LiCa<sub>2</sub>LaTi<sub>4</sub>O<sub>12</sub> (I4/mmm, No. 139), at 8 GPa
functional: HSE06
calculated band gap: 3.52 eV

AlB<sub>3</sub>N<sub>4</sub> (Imm2, No. 44)
functional: LDA
calculated band gap: 2.82 eV

Sn<sub>2</sub>PtSe<sub>6</sub> (P-3m1, No. 164), on the lattice of Sn2PtS6
functional: r²SCAN+rVV10
calculated band gap: 0.00 eV

GaAlAsSb (Pmm2, No. 25)
functional: HSE06
calculated band gap: 0.87 eV